DFT results

a-SiO2 with 2.1 OSiMe3/nm² and 2.1 OH/nm², C atom (in C11H20O2; bonded to 4 C; one of 2 alike) of reacted 2,2,6,6-tetramethyl-3,5-heptanedione (enol) (turned into C12H23O2 (with CH3 from the slab, on Si)), coverage 0.69 per nm²
functional: r2SCAN ΔSCF on r2SCAN+rVV10 geometries
remark: not checked against measurements; one small patch, and a learned potential made the glass; the surface is metastable, as it has a lower form; other products may be lower
core-level C 1s binding-energy shift (relative to C bonded to 4 C in gaseous Hthd, a mean over 2 such atoms): -1.32 eV
initial-state part of the C 1s shift (relative to C bonded to 4 C in gaseous Hthd, a mean over 2 such atoms): -0.60 eV
final-state (screening) part of the C 1s shift (relative to C bonded to 4 C in gaseous Hthd, a mean over 2 such atoms): -0.72 eV